DFT results

Calculations on SrFe2O6 (P-31m) with OFR2 (remark: not the ground state) yield a ΔEf of -1.69 eV atom⁻¹.
With DFT (PBEsol), we obtain for In2Ga2Sb3As (P4mm) (remark: doubtful: the cell and its end members may not have kept one structure) a ΔE_mix vs. P4/nmm InGaSb2 and P4/nmm InGaAs2 of 20.71 meV per atom.